r²SCAN gives monoclinic MgCu6Al2 (C2/c) a Cu 3d PDOS at EF (states/eV/Cu atom) of 0.069 and an Al 3p PDOS at EF (states/eV/Al atom) of 0.34. r²SCAN gives tetragonal CaMg4Ge2 (P42/mnm) a Ca 3d PDOS at EF (states/eV/Ca atom) of 0.44, a Ge 4s PDOS at EF (states/eV/Ge atom) of 0.030 and a Ge 4p PDOS at EF (states/eV/Ge atom) of 0.25.